DFT results

Crystal & Space group & System & Functional & Remark & IP [eV] & experimental value \\
\hline
Be$_2$Zn$_3$Se$_5$(11$\bar{2}$0) slab & R3m, No. 160 & t$_{film}$ = 7.7 Å & HSE06 & - & 6.4 & - \\
ordered Sn$_{0.5}$Ge$_{0.5}$Bi$_2$Te$_4$ & P2/m, No. 10 & 2D form, 2 monolayers & HSEsol & - & 5.2 & - \\
LiLa2ReO6 & P21/c & (010) surface, 11.3 Å film & r2SCAN+rVV10 & - & 4.1 & - \\
In$_3$P$_2$As(010) slab & Cc, No. 9 & t$_{film}$ = 12.6 Å & LDA & - & 5.2 & - \\
NaCuBrI(11$\bar{2}$0) slab & P3m1, No. 156 & t$_{film}$ = 4.3 Å & HISS & - & 6.4 & - \\
ordered WS$_{1.4}$Se$_{0.6}$ & Cm, No. 8 & 2D form, 2 monolayers & HSE06+D3(BJ) & doubtful & 5.4 & - \\
KPrS$_2$(11$\bar{2}$0) slab & R$\bar{3}$m, No. 166 & t$_{film}$ = 4.1 Å & MS0 & - & 4.3 & - \\
Cs$_2$Hg$_3$Ge$_2$S$_8$(110) slab & P$\bar{1}$, No. 2 & t$_{film}$ = 8.0 Å & LDA & - & 5.6 & - \\
Ba$_3$MgGe$_2$(010) slab & Ibam, No. 72 & t$_{film}$ = 7.7 Å & HISS & - & 1.9 & - \\
SrZrO$_3$ (strontium zirconium trioxide) & C2/c, No. 15 & (001) facet, t$_{film}$ = 11.1 Å & HLE16 & - & 6.4 & - \\
Tl$_2$Cu$_2$HfS$_4$(010) slab & C2/m, No. 12 & t$_{film}$ = 5.6 Å & HSE06 & - & 5.1 & - \\
CaZnO$_2$(001) slab & Pnma, No. 62 & t$_{film}$ = 5.3 Å & r2SCAN+D3(BJ)-ATM & - & 5.9 & - \\
YbBr$_2$ (ytterbium dibromide) & Pnnm, No. 58 & (010) facet, t$_{film}$ = 10.1 Å & sX-LDA & 4f levels left out & 8.2 & - \\
KF (potassium fluoride) & Pm$\bar{3}$m, No. 221 & (110) facet, t$_{film}$ = 6.7 Å & r2SCAN & - & 5.8 & KF (Fm-3m): ionisation energy 10.44 eV (photoelectric threshold) \\
rhombohedral Ba2AuN & R3m & (11-20) surface plane, film thickness 6.0 Å & PBEsol+D3(BJ) & - & 1.9 & - \\
CdHgZnTe$_3$(11$\bar{2}$0) slab & P3m1, No. 156 & t$_{film}$ = 6.7 Å & HSE06@PBE & - & 5.6 & - \\
Sr$_2$PtH$_6$(110) slab & Cmce, No. 64 & t$_{film}$ = 10.2 Å & TASK & - & 3.8 & - \\
Pb$_2$SnSeTe$_2$(11$\bar{2}$0) slab & P3m1, No. 156 & t$_{film}$ = 4.4 Å & HISS+SOC & - & 5.2 & - \\
In5NP3As & R3m & (11-20) surface, 8.1 Å film & TM & - & 5.2 & - \\
SnGe4Te5 & Cm & (010) surface, 8.4 Å film & r2SCAN+rVV10 & - & 4.7 & - \\
BaGeOsO6 & P312 & (11-20) surface, 5.2 Å film & vdW-DF3-opt1 & - & 5.7 & - \\
CaBi$_2$S$_4$ & R$\bar{3}$m, No. 166 & 2D form, 2 monolayers & PBEsol+D3(BJ) & - & 6.2 & - \\
ordered Sn$_{0.25}$Si$_{0.25}$Ge$_{0.5}$(110) slab & Imm2, No. 44 & 7.8 Å thick hydrogen-passivated film & r2SCAN & - & 5.0 & - \\
Na$_3$Ca$_2$BiO$_6$(001) slab & Fddd, No. 70 & t$_{film}$ = 10.0 Å & OFR2 & - & 4.0 & - \\